Formula & Space group & Functional & Directionally averaged hole effective mass (harmonic mean) [m_0] \\
\hline
AsScSe2Te & R3m & optB88-vdW & 0.160 \\